Formula	Space group	System	Functional	Remark	Sb 3d XPS chemical shift vs. Sb on the Si site (q = +1) [eV]	Initial-state term of ΔEB(Sb 3d) (reference: Sb on the Si site, defect charge +1) [eV]	Final-state screening term in ΔEB(Sb 3d) relative to Sb_Si(q = +1) [eV]
diamond cubic Si	Fd-3m	Sb_Si–N_i, charge +2, atom: Sb with 4 Si at 2.57 to 2.69 Å, part of the defect	r²SCAN ΔSCF	such values missed their lab check, which had only other elements; one k-point can split like atoms by about 0.3 eV	0.24	0.31	-0.07